Compound, Symmetry, Method, Remark, Electron effective mass [m_e]
Pb2TiSnO6, No. 123, PBE+U, doubtful, 0.79